DFT results

Crystal & Symmetry & Method & Remark & Result \\
\hline
LaMnPb$_{2}$ & I4/mmm, no. 139 & SCAN & not the ground state & DOS within ~0.2 eV of E$_{F}$ 0.530 states/eV per atom; electron spin polarization in an energy window around E$_{F}$ -4.57 %; maximum spin magnetic moment on a single atom 4.155 μB \\
Ta$_{3}$W$_{3}$N$_{4}$ & P4mm, no. 99 & vdW-DF & - & DOS within ~0.2 eV of E$_{F}$ 0.275 states/eV per atom \\